| Formula | Space group | Method | Calculated minimum direct energy gap [eV] |
|---|---|---|---|
| Li2SnGeSe4 | Cm, No. 8 | PBE0 | 2.890 |